## reaction HN(CH3)2* → N(CH3)2* + H* on Si-terminated tetragonal MoSi2(112) precovered with 2.4 N(CH3)2 per nm², supercell area of 1.24 nm²
r2SCAN+rVV10//rev-vdW-DF2 results
remark: the same calculation in rev-vdW-DF2 missed its lab check on clean surfaces' barriers; any barrier to entering the layer is left out
saddle-point energy with respect to the gaseous reactant: -0.27 eV

## reaction AlCl* → Al* + Cl* on Al/Ni-terminated NiAl(110) precovered with 10.7 O per nm², supercell area of 0.94 nm²
rev-vdW-DF2 results
remark: this method missed its lab check on clean surfaces' barriers; the surface itself rearranges; any barrier to entering the layer is left out; only an estimate, as no saddle converged; the top lies below the separated reactants or products
saddle-point energy with respect to the gaseous reactant: -2.75 eV

## bond-breaking step MoO$_{2}$Cl$_{2}$* → MoOCl$_{2}$* + oxygen adatom on molybdenum (110) with a preadsorbed NH density of 7.1 nm⁻², supercell area of 1.12 nm²
r2SCAN+rVV10//rev-vdW-DF2 results
remark: the same calculation in rev-vdW-DF2 missed its lab check on clean surfaces' barriers; the layer has a lower arrangement that the search missed; the layer rearranges into a higher form than its reference, and a lower one may exist; the search may have missed a lower arrangement of the layer
saddle-point energy with respect to the gaseous reactant: -4.41 eV
transition-state energy relative to that on the clean surface, both referenced to the gas phase: 0.81 eV

## the reaction Ru(PhEt)(chd)* → Ru(cyclo[CH2CHCHCHCHCH])(PhEt)* + H* on Ru(10-15), PhEt: ethylbenzene, chd: 1,3-cyclohexadiene
rev-vdW-DF2 results
remark: this method missed its lab check
saddle-point energy with respect to the gaseous reactant: -5.25 eV

## Br atom transfer from adsorbed SiBrCl$_{3}$ to the Si-terminated TaSi$_{2}$(10$\bar{1}$2) surface, leaving SiCl$_{3}$*
RPBE//rev-vdW-DF2 results
saddle-point energy with respect to the gaseous reactant: 0.88 eV

## Al(CH$_{3}$)$_{3}$* → Al(CH$_{3}$)$_{2}$* + CH$_{3}$* on Rh(111) precovered with 6.0 Cl atoms/nm², supercell area of 1.01 nm²
RPBE//rev-vdW-DF2 results
remark: the layer rearranges into a higher form than its reference, and a lower one may exist
saddle-point energy with respect to the gaseous reactant: 0.25 eV
transition-state energy relative to that on the clean surface, both referenced to the gas phase: 1.09 eV

## *SiH$_{3}$Br → *SiH$_{2}$Br + *H on C54-TiSi$_{2}$(111) (Si-terminated)
r2SCAN+rVV10//rev-vdW-DF2 results
remark: the same calculation in rev-vdW-DF2 missed its lab check; the saddle is mainly another motion than the bond's breaking
saddle-point energy with respect to the gaseous reactant: -0.27 eV

## I atom transfer from adsorbed SiHI$_{3}$ to the Si-terminated NiSi$_{2}$(111) surface, leaving SiHI$_{2}$*
RPBE//rev-vdW-DF2 results
remark: the saddle is mainly another motion than the bond's breaking
saddle-point energy with respect to the gaseous reactant: 0.76 eV